Calculated properties

According to DFT-HSE06, Cu2ScInO4 (P-3m1) has a ΔEf of -1.87 eV atom⁻¹. At the r2SCAN+rVV10 level, V₂Mo₂O₁₁ (Pmmn) shows a ΔEf of -2.25 eV atom⁻¹. According to DFT-r2SCAN, TaW₄Pt₇ (C2) has a ΔEf of -0.36 eV atom⁻¹. According to DFT-PBEsol, FrSm₆₃ (Fm3̄m) has a ΔEf of 0.04 eV atom⁻¹. At the DFT-r2SCAN level, Cu₂AuZn₂ (I4/mmm) shows a ΔEf of -0.13 eV atom⁻¹. According to DFT-r2SCAN, SrGa₂SiO₆ (P2₁/c) has a ΔEf of -2.65 eV atom⁻¹. At the DFT (LDA) level, La₂SbTe (R3̄m) shows a ΔEf of -1.47 eV atom⁻¹. According to DFT-r2SCAN, MgHfZr2N4 (I4/mmm) has a ΔEf of -1.80 eV atom⁻¹. At the rev-vdW-DF2 level, Pt₂Br₃F₅ (P2/c) shows a ΔEf of -0.95 eV atom⁻¹. At the DFT-r2SCAN level, Sc₂TaSn₂N₂ (P6̄m2) shows a ΔEf of -1.09 eV atom⁻¹. At the DFT-r2SCAN level, MgTiN₂ (Pmc2₁) shows a ΔEf of -1.52 eV atom⁻¹. At the DFT-r2SCAN level, GdHf16V(CN2)9N18 (Cm) shows a ΔEf of -1.25 eV atom⁻¹. According to r2SCAN+rVV10, CrVSbO8 (C2221) has a ΔEf of -1.82 eV atom⁻¹. At the DFT-HSE06 level, LiBe₂GaS₄ (I4̄) shows a ΔEf of -1.14 eV atom⁻¹. According to r2SCAN+U, Ca₇Cu₈NiO₁₆ (Pmm2) has a ΔEf of -1.88 eV atom⁻¹. At the DFT-PBEsol level, Ga₂Ge₂O₇ (Fd3̄m) shows a ΔEf of -1.62 eV atom⁻¹.